## amorphous InGaZnO4 of low density (5.24 g/cm³), O atom (of a hydroxyl; neighbours Ga at 1.89 Å (which has 4 O), In at 2.31 Å (4 O); H at 0.975 Å; 0.97 Å from the defect) at interstitial H (charge -1; as a hydroxyl; nearest metals Ga at 2.5 Å, In at 2.8 Å, Zn at 3.1 Å, Ga at 3.2 Å and Zn at 5.4 Å)
LAK ΔSCF on r²SCAN geometries results
remark: a learned potential made the glass; it may ionize in a larger cell; metals trap two of the electrons, and in HSE06 such forms are almost never as stable as charge +1; includes a lasting rearrangement of the glass; without the cell's charged background, about 0.2 eV higher per unit of positive charge
ΔBE(O 1s) relative to the O mean in the defect-free film: 1.83 eV